{"compound": "MgFeNi2C", "space_group": "P4/mmm", "method": "OFR2", "computed energy band gap [eV]": 0.00}
{"compound": "Ag2Pt5Pd", "space_group": "#71", "method": "PET-MAD-S 1.6 (machine-learned potential)", "bulk modulus [GPa]": 189}
{"compound": "Fe4Ga3", "space_group": "I4/mmm", "method": "PET-OMat-S (machine-learned potential)", "cell volume per atom [Å3/atom]": 13.0}
{"compound": "SnIn2CaO6", "space_group": "#146", "system": "-0.75% biaxial strain in the (10-10) plane", "method": "r2SCAN", "cell volume per atom [Å3/atom]": 12.9}
{"compound": "AlBN2", "space_group": "P-4m2", "system": "+1% biaxial strain in the (001) plane", "method": "LDA", "strain energy per atom [meV per atom]": 2.480, "mean biaxial stress (tension positive) [GPa]": 5.116}
{"compound": "WPt2Cu", "space_group": "Pmmm", "method": "PET-OMat-S (machine-learned potential)", "enthalpy of formation [eV/atom]": -0.21}
{"compound": "Sn2Ag2LaBa", "space_group": "#164", "method": "PBEsol", "electron-phonon resistivity at 300 K [uOhm cm]": 45.9}
{"compound": "CuLaMgP2", "space_group": "#156", "system": "-2.4% biaxial strain in the (11-20) plane", "method": "r2SCAN+SOC", "cell volume per atom [Å3/atom]": 20.0}